Simulation summary

aluminium nitride, defect pair of boron substituting for aluminum and scandium substituting for aluminum, q = 0 by r2SCAN meta-GGA => atoms-in-molecules (AIM) charge of one nitrogen atom 1.0 Å from the defect's center -2.20 e, N Bader charge averaged over 2 atoms located 2.3 Å from the center of the defect -2.31 e, N Bader charge averaged over 2 atoms located 2.6 Å from the center of the defect -2.25 e, Al Bader charge averaged over 2 atoms located 2.6 Å from the center of the defect 2.39 e, atoms-in-molecules (AIM) charge of one nitrogen atom 3.1 Å from the defect's center -2.32 e, N Bader charge averaged over 2 atoms located 3.4 Å from the center of the defect -2.40 e
bare TiN(100), surface N atom (bonded to 5 Ti, and to Si of the adsorbate; 0.2 Å above the adsorbate-free surface's top heavy atom) beside the adsorbed product of the step SiH2(NEt2)2 → SiH2(NEt2)* + NEt2*, coverage 0.86 per nm² by r2SCAN on r2SCAN+rVV10 geometries (remark: the program warned about the relaxation's electronic state; the product may have lower forms) => net Bader charge of the nitrogen atom in the ground state -2.12 e, final-state Bader charge of N, including the core-hole charge -1.69 e